First-principles data

VO (space group P4/nmm, #129), neutral hydrogen interstitial (H_i), supercell size: 32 atoms; AM05 (remark: doubtful: the cells may differ in a second way, such as a distortion that only some of them made, so their differences needn't come from the stated change); density of electronic states g(E) within roughly 0.4 eV on either side of the Fermi level 0.486 states/eV per atom